Calculated properties

diffusion of the interstitial O along the (211) twin boundary in θ-CuAl2 by r2SCAN meta-GGA (remark: not checked against measurements) → energy change on moving the defect from bulk CuAl2 to the boundary (negative if energetically favourable) -0.39 eV